Calculated properties

| Crystal | Space group | System | Theory | Remark | Result |
|---|---|---|---|---|---|
| HfBaCCl | R3m, no. 160 | - | rSCAN | - | mean density of states in a window of roughly ±0.4 eV centred on E_F 0.327 states/eV per atom |
| Sr5Si2Se | P4/mmm, no. 123 | - | AM05 | - | mean density of states in a window of roughly ±0.4 eV centred on E_F 0.620 states/eV per atom |
| CaNiH3 | R-3m | Cd substituting for Ca, 1 in 7 | revTPSS | - | mean density of states in a window of roughly ±0.4 eV centred on E_F 0.169 states/eV per atom |
| Co4NbTi | F-43m, no. 216 | Sn(Nb), 1 of 4 replaced | PBEsol | - | mean density of states in a window of roughly ±0.4 eV centred on E_F 1.426 states/eV per atom; near-E_F spin polarization -12.13 %; maximum local spin moment 0.357 Bohr magnetons |
| WZrN2 | P-6, no. 174 | Ti(Zr) (6-fold site), doped with 16.7% titanium | r²SCAN | - | mean density of states in a window of roughly ±0.4 eV centred on E_F 0.152 states/eV per atom |
| Ti5TaC4Si2 | P3m1, no. 156 | - | PBE | - | mean density of states in a window of roughly ±0.4 eV centred on E_F 0.309 states/eV per atom |
| AuMnSn | F-43m | neutral Au vacancy, 24-atom cell | vdW-DF2 | - | mean density of states in a window of roughly ±0.4 eV centred on E_F 0.363 states/eV per atom; near-E_F spin polarization 12.50 %; maximum local spin moment 4.069 Bohr magnetons |
| TaNbC2 | P4/mmm | Ti substituting for Ta, 25% Ti | SCAN | - | mean density of states in a window of roughly ±0.4 eV centred on E_F 0.329 states/eV per atom |
| AlNiAg | I4mm, no. 107 | Zn(Ni), 1 of 9 replaced | PBEsol | - | mean density of states in a window of roughly ±0.4 eV centred on E_F 0.387 states/eV per atom |
| Ga2TaScSi2 | C2, no. 5 | - | PBEsol | - | mean density of states in a window of roughly ±0.4 eV centred on E_F 0.633 states/eV per atom |
| HfNbCN | R3m | O substituting for C, 1 in 7 | AM05 | - | mean density of states in a window of roughly ±0.4 eV centred on E_F 0.347 states/eV per atom |
| FeNb4Se8 | C2/m, no. 12 | - | LDA | - | mean density of states in a window of roughly ±0.4 eV centred on E_F 0.532 states/eV per atom |
| Pd2LaGe2 | I4/mmm, no. 139 | - | r²SCAN | - | mean density of states in a window of roughly ±0.4 eV centred on E_F 0.535 states/eV per atom |
| Nb5TaZr2N5 | Pmm2, no. 25 | V(N)⁰ (site 4 of 5), cell size N_atoms = 26 | r²SCAN | - | mean density of states in a window of roughly ±0.4 eV centred on E_F 0.572 states/eV per atom |
| WTi | Cmmm, no. 65 | Hf(Ti), doped with 12.5% hafnium | LDA | - | mean density of states in a window of roughly ±0.4 eV centred on E_F 1.186 states/eV per atom |
| TaWS2Se2 | P3m1 | I substituting for Se (next to 3 W), 1 in 8 | r²SCAN | doubtful: the cells may differ in a second way, such as a distortion that only some of them made, so their differences needn't come from the stated change | mean density of states in a window of roughly ±0.4 eV centred on E_F 0.355 states/eV per atom |
| Re2C | P63/mmc | neutral C vacancy, 24-atom cell | PBE | - | mean density of states in a window of roughly ±0.4 eV centred on E_F 0.388 states/eV per atom |
| VMoS2Te2 | P-6m2, no. 187 | Al(Mo), 1 of 4 replaced | LDA | - | mean density of states in a window of roughly ±0.4 eV centred on E_F 0.630 states/eV per atom; near-E_F spin polarization -9.53 %; net spin magnetization integrated over the cell 3.526 Bohr magnetons; maximum local spin moment 0.901 Bohr magnetons |
| Si7C | P-43m | - | PBE+D3(BJ) | - | mean density of states in a window of roughly ±0.4 eV centred on E_F 0.086 states/eV per atom |
| Sn4S4SeTe3 | R3m | neutral Sn-on-Te antisite, 24-atom cell | PBEsol | - | mean density of states in a window of roughly ±0.4 eV centred on E_F 0.360 states/eV per atom |
| Pb2Mg | P-6m2, no. 187 | - | rev-vdW-DF2 | - | mean density of states in a window of roughly ±0.4 eV centred on E_F 0.492 states/eV per atom |
| Ga6N3AsP2 | P31m, no. 157 | Zn(Ga) (next to 3 N), doped with 16.7% zinc | PBE | doubtful | mean density of states in a window of roughly ±0.4 eV centred on E_F 0.135 states/eV per atom |
| α-diniobium carbide | Pnma, no. 62 | - | PBEsol | - | mean density of states in a window of roughly ±0.4 eV centred on E_F 0.444 states/eV per atom |
| tetragonal tin monoxide | - | H(i)⁰, -0.75% biaxial strain in the (001) plane, 32-atom supercell | r²SCAN | - | mean density of states in a window of roughly ±0.4 eV centred on E_F 0.071 states/eV per atom |
| TiHf3C3N | R3m | - | r²SCAN | - | mean density of states in a window of roughly ±0.4 eV centred on E_F 0.135 states/eV per atom |
| MgSr4Li | I422, no. 97 | - | PBEsol | - | mean density of states in a window of roughly ±0.4 eV centred on E_F 1.130 states/eV per atom |
| NbZr2Hf2N5 | R3m, no. 160 | Ti(Zr) (site 2 of 2), doped with 25% titanium | PBEsol | - | mean density of states in a window of roughly ±0.4 eV centred on E_F 0.351 states/eV per atom |
| B4N3As | Pmm2 | Ge substituting for B (next to 4 N), 25% Ge | MS2 | - | mean density of states in a window of roughly ±0.4 eV centred on E_F 0.109 states/eV per atom |
| WTaS4 | Cm, no. 8 | - | r2SCAN+rVV10 | - | mean density of states in a window of roughly ±0.4 eV centred on E_F 0.255 states/eV per atom |
| Ni3Cu2La | P6/mmm, no. 191 | - | SCAN | - | mean density of states in a window of roughly ±0.4 eV centred on E_F 0.616 states/eV per atom |
| AlTi6SiC4 | P-6m2, no. 187 | O(C) (site 1 of 2), 1 of 16 replaced | r²SCAN | - | mean density of states in a window of roughly ±0.4 eV centred on E_F 0.323 states/eV per atom |
| nickeline (nickel arsenide) | - | - | PBE | - | mean density of states in a window of roughly ±0.4 eV centred on E_F 0.598 states/eV per atom |